Computed values

Task: estimate the PBEsol result for Mg_6/m-HfO2(-111) (clean surface) (lowest-energy structure found, unreacted with the surface) (remark: the same calculation in r2SCAN+rVV10 missed its lab check; a larger cell may hold a lower, longer shape).
Answer: excess energy per atom relative to the bulk metal 0.58 eV, average energy per atom needed to remove all atoms of the cluster from the surface to vacuum as free atoms 1.14 eV, energy required to break up into separate 4- and 2-atom clusters on the surface 0.57 eV and energy required to break up into separate 3- and 3-atom clusters on the surface 0.10 eV

Q: What does rev-vdW-DF2 give for a 3-atom Ta cluster on bare rutile TiO2(110) (lowest form found, unreacted with the surface) (remark: the same calculation in r2SCAN+rVV10 missed its lab check; rests on an intact structure that is metastable against reacting with the surface; a cluster changed between flat and heaped in this method; depends on the slab's thickness)?
A: The excess energy per atom relative to the bulk metal is 1.94 eV and the average energy per atom needed to remove all atoms of the cluster from the surface to vacuum as free atoms is 6.32 eV.

Q: What does PBEsol give for monolayer WS2 with an adsorbed Nb_3 cluster (lowest-energy structure found, unreacted with the surface) (remark: the same calculation in r2SCAN+rVV10 missed its lab check; a cluster changed between flat and heaped in this method)?
A: The excess energy per atom relative to the bulk metal is 2.92 eV.

Task: estimate the PBEsol result for Nb_5 on Si(111):CH3, one CH3 per outermost Si atom (lowest-energy structure found, unreacted with the surface) (remark: the same calculation in r2SCAN+rVV10 missed its lab check; may include a change of the surface itself; rests on an intact structure that is metastable against reacting with the surface; a cluster changed between flat and heaped in this method; the flat form isn't level).
Answer: excess energy per atom relative to the bulk metal 3.12 eV and energy required to break up into separate 3- and 2-atom clusters on the surface 5.78 eV

Q: What does r2SCAN+rVV10 give for a 6-atom Co cluster on bare wurtzite ZnO(10-10) (lowest form found, unreacted with the surface) (remark: this method missed its lab check; a larger cell may hold a lower, longer shape; rests on an intact structure that is metastable against reacting with the surface; the flat form isn't level; the reference is hcp Co, though this method puts fcc lower)?
A: The excess energy per atom relative to the bulk metal is 1.54 eV.

Q: What does rev-vdW-DF2 give for a 4-atom Ir cluster on bare monoclinic ZrO2(-111) (lowest form found, unreacted with the surface) (remark: the same calculation in r2SCAN+rVV10 missed its lab check)?
A: The excess energy per atom relative to the bulk metal is 2.55 eV and the average energy per atom needed to remove all atoms of the cluster from the surface to vacuum as free atoms is 5.16 eV.

Task: estimate the r2SCAN+rVV10 result for Al_2/F-TiN(111) (full F layer on the next N sites) (lowest-energy structure found, unreacted with the surface) (remark: this method missed its lab check; rests on an intact structure that is metastable against reacting with the surface; an idealized termination).
Answer: excess energy per atom relative to the bulk metal 2.57 eV and average energy per atom needed to remove all atoms of the cluster from the surface to vacuum as free atoms 1.17 eV

Q: What does RPBE give for a 3-atom Pd cluster on Rh(111) (lowest form found, unreacted with the surface) (remark: the same calculation in r2SCAN+rVV10 missed its lab check; this method wrongly makes the bulk metal magnetic)?
A: The excess energy per atom relative to the bulk metal is 0.22 eV.

Q: What does RPBE give for a 2-atom Pd cluster on θ-TaN(0001) terminated by one monolayer of NH in the next N positions (lowest-energy structure found, unreacted with the surface) (remark: the same calculation in r2SCAN+rVV10 missed its lab check; rests on an intact structure that is metastable against reacting with the surface; this method wrongly makes the bulk metal magnetic; the flat form may be barely stable, or a saddle; an idealized termination; the flat form isn't level)?
A: The excess energy per atom relative to the bulk metal is 2.31 eV.

Task: estimate the r2SCAN+rVV10 result for Ta_3/1T-SnS2 (monolayer) (best structure found, including reacted configurations) (remark: this method missed its lab check; it reacts with the surface, and a lower structure may well be missing).
Answer: excess energy per atom relative to the bulk metal -0.11 eV and average energy per atom needed to remove all atoms of the cluster from the surface to vacuum as free atoms 8.41 eV

Q: What does rev-vdW-DF2 give for monolayer MoTe2 with an adsorbed Re_6 cluster (lowest-energy structure found, unreacted with the surface) (remark: the same calculation in r2SCAN+rVV10 missed its lab check; rests on an intact structure that is metastable against reacting with the surface)?
A: The excess energy per atom relative to the bulk metal is 3.05 eV, the average energy per atom needed to remove all atoms of the cluster from the surface to vacuum as free atoms is 5.03 eV, the energy required to break up into separate 4- and 2-atom clusters on the surface is 6.35 eV and the energy required to break up into separate 3- and 3-atom clusters on the surface is 6.93 eV.

Q: What does PBEsol give for a 6-atom Cu cluster on bare IrO2(110) (lowest form found, unreacted with the surface) (remark: the same calculation in r2SCAN+rVV10 missed its lab check; the thin slab distorts)?
A: The excess energy per atom relative to the bulk metal is 0.43 eV, the average energy per atom needed to remove all atoms of the cluster from the surface to vacuum as free atoms is 3.65 eV, the energy required to break up into separate 4- and 2-atom clusters on the surface is 0.00 eV and the energy required to break up into separate 3- and 3-atom clusters on the surface is 0.72 eV.